r2SCAN meta-GGA run on Mg₅RuTe₃₆O₇₈ [P3, No. 143] finished: enthalpy of formation = -1.23 eV per atom
r2SCAN meta-GGA run on Sr2Pd6Si [R-3m] finished: ρ = 8.37 g/cm3, energy above the lowest-energy combination of other phases = -13 meV/atom, cohesive energy per atom = 4.36 eV per atom, D(EF) = 0.23 per eV per atom
r2SCAN meta-GGA run on Li₂Zr₃N₄ [R3̄m, No. 166] finished: elastic shear modulus = 133 GPa, Young's modulus of elasticity = 320 GPa
r2SCAN meta-GGA run on Ba4Al6O12Te [I-43m], (211) surface finished: surface energy per unit area = 1.23 J/m^2
r²SCAN with spin-orbit coupling run on Ba₂₄YTh₆PaS₅₆ [Amm2, No. 38] finished: r2SCAN spin splitting at the valence band maximum = 0.000 meV, linear spin-splitting coefficient at the valence band maximum (r2SCAN) = 0.01 eV Å, Rashba contribution to the spin texture at the valence band edge (r2SCAN) = 0.00 %, spin splitting at the bottom of the conduction band with the r2SCAN meta-GGA = 1 meV, CBM k-linear spin-splitting strength (r2SCAN+SOC) = 0.01 eV Å
r²SCAN+rVV10 run on Rb₁₂Cu₄ZnNb₆Te₂₄ [C2, No. 5] finished: total magnetic moment per atom = 0.01 μB per atom
HSE06 hybrid DFT run on cubic Na₂MoO₄ finished: total magnetic moment per atom = 0.00 μB per atom
r2SCAN meta-GGA run on MnNi5Ge3 [P63/mcm], (10-12) surface finished: workfunction = 4.38 eV
r²SCAN+rVV10 run on BeP₂ [C2/c, No. 15] finished: total magnetic moment per atom = 0.00 μB per atom
r2SCAN meta-GGA run on Zr3AlGe2Si3 [Cmcm], (331) surface finished: workfunction = 4.19 eV
r2SCAN meta-GGA run on Sr3(BO3)2 [R-3c] finished: enthalpy of formation = -3.10 eV per atom
HSE06 hybrid DFT run on K₈Hg₂In₅VTe₁₆ [I4̄m2, No. 119] finished: calculated E_gap = 1.24 eV
r²SCAN+rVV10 run on AgBe₂AlTe₄ [I4̄, No. 82] finished: ρ = 5.30 g/cm3, energy above the lowest-energy combination of other phases = 30 meV/atom, cohesive energy per atom = 3.49 eV per atom
DFT (PBEsol) run on Sc₅Ir₃ [P6₃/mcm, No. 193] finished: average volume per atom = 18.5 Å³ per atom
r²SCAN+rVV10 run on KHTe₂O₆F₂ [P1, No. 1] finished: enthalpy of formation = -1.50 eV per atom
r²SCAN+rVV10 run on SrSnN2 [R-3m] finished: ρ = 6.79 g/cm3, energy above the lowest-energy combination of other phases = 62 meV/atom, cohesive energy per atom = 4.24 eV per atom